* Cs2Ho2HfTe6 (space group C2/m): r2SCAN+rVV10 hole effective mass along the b axis 0.31 m0, hole effective mass along [100] 0.31 m0, hole effective mass perpendicular to the ab plane 11 m0
* rhombohedral RhBi₂AgO₆ (space group R3): DFT (r2SCAN) hole eff. mass (ab plane) 1.4 m0, c-axis hole effective mass 3.2 m0
* monoclinic BaCO3 (space group P21/m): DFT (r2SCAN) hole effective mass along the b axis 2.1 m0, valence-band hole effective mass at an angle of 20° to the reciprocal axis a* 2.3 m0, mh* (20° from c) 11 m0
* hexagonal strontium manganite (space group P6₃/mmc): r2SCAN+U hole eff. mass (ab plane) 1.4 m0, c-axis hole effective mass 2.7 m0
* triclinic C₁₄H₁₀O₂ (space group P-1): r2SCAN+rVV10 hole effective mass at 6° from [01−1] 1.4 m0, hole effective mass at 13° from [011] 6.0 m0, valence-band hole effective mass at an angle of 14° to the reciprocal axis a* 9.8 m0
* trigonal In₂Zn₃S₆ (space group P3m1): r2SCAN+rVV10 hole eff. mass (ab plane) 0.61 m0
* monoclinic RuK₃Rb₂O₆ (space group C2/m): DFT (r2SCAN) hole effective mass along the b axis 7.7 m0, valence-band hole effective mass at an angle of 15° to the reciprocal axis a* 7.9 m0, mh* (15° from c) 36 m0
* monoclinic praseodymium pentaphosphide (PrP₅) (space group P2₁/m): DFT (r2SCAN) valence-band hole effective mass at an angle of 15° to a 0.39 m0, hole effective mass along the b axis 0.72 m0, hole eff. mass (15° from ab-plane normal) 2.5 m0
* ZrS2Br2 (space group P-1): r2SCAN+rVV10 hole effective mass at 21° from [01−1] 1.1 m0, valence-band hole effective mass at an angle of 16° to a 2.1 m0, hole effective mass at 9° from [1−1−1] 12 m0
* triclinic LiMn₂O₁₀P₂ (space group P1): r2SCAN+U mh* (5° from c) 1.7 m0, effective mass of holes at 29° to the ac-plane normal 14 m0
* Sr2HgNpS5 (space group Cmc21): r2SCAN+rVV10 hole effective mass along [100] 0.44 m0, c-axis hole effective mass 1.3 m0, hole effective mass along the b axis 2.6 m0
* monoclinic CoSbF₅ (space group C2/c): r2SCAN+U mh* (7° from c) 9.0 m0, valence-band hole effective mass at an angle of 7° to the reciprocal axis a* 26 m0, hole effective mass along the b axis 40 m0